Computed values

CaAuZn$_2$Sn [#107] by SevenNet-l3i5 (machine-learned potential) (remark: without LO-TO splitting) -> ω$_{max}$(Γ) 151 cm-1
BaSrIn$_2$N$_2$ [#74] by PBEsol (remark: without LO-TO splitting) -> ω$_{max}$(Γ) 575 cm-1
Al$_5$P$_4$As [#160] by PBEsol (remark: without LO-TO splitting) -> ω$_{max}$(Γ) 465 cm-1
CsNaOsO4 [I-4] by optPBE-vdW (remark: without LO-TO splitting) -> ω$_{max}$(Γ) 846 cm-1
LaNiAl$_4$Ge$_2$ [#166], +1% (0001) biaxial strain by MACE-MPA-0 (machine-learned potential) (remark: without LO-TO splitting) -> ω$_{max}$(Γ) 287 cm-1
Ge$_2$TeSe$_4$S$_2$ [#5], -3% uniaxial deformation along [010], cell otherwise fixed by r²SCAN+rVV10 (remark: without LO-TO splitting) -> ω$_{max}$(Γ) 330 cm-1
Pb2SnSe2Te [P-3m1], +3% biaxial strain in the (10-10) plane by PBEsol (remark: without LO-TO splitting) -> ω$_{max}$(Γ) 136 cm-1
Sc$_4$Zn$_3$Mg [#166] by PBEsol (remark: without LO-TO splitting) -> ω$_{max}$(Γ) 287 cm-1
In$_3$Al$_2$N$_3$As$_2$ [#160] by PET-OMat-S (machine-learned potential) (remark: without LO-TO splitting) -> ω$_{max}$(Γ) 619 cm-1
ZnInAlS$_4$ [#82] by PET-OMat-S (machine-learned potential) (remark: without LO-TO splitting) -> ω$_{max}$(Γ) 430 cm-1
Pb$_2$Ge$_3$C [#44], lattice parameters set to Sn$_2$Ge$_3$C values by PBEsol (remark: without LO-TO splitting) -> ω$_{max}$(Γ) 637 cm-1
RePt3 [I4/mmm] by HISS (remark: without LO-TO splitting) -> ω$_{max}$(Γ) 204 cm-1
TiTa$_2$NbC$_2$ [#6] by PBEsol (remark: without LO-TO splitting) -> ω$_{max}$(Γ) 684 cm-1
TiNbGeC [#187] by PBEsol (remark: without LO-TO splitting) -> ω$_{max}$(Γ) 647 cm-1
FeCo2Ga [Fm-3m] by HSE06 (remark: without LO-TO splitting) -> ω$_{max}$(Γ) 250 cm-1
AsTeS2 [P1] by rVV10 (remark: without LO-TO splitting) -> ω$_{max}$(Γ) 334 cm-1